* monoclinic HfO2 in P21/c, interstitial Cu, net spin 1 μB at charge +2 and 0 μB at charge +1: HISS (remark: such values missed their lab check) vertical emission energy for radiative electron capture at charge state +2 2.01 eV, optical ionization energy (vertical) for electron detrapping from charge +1 5.64 eV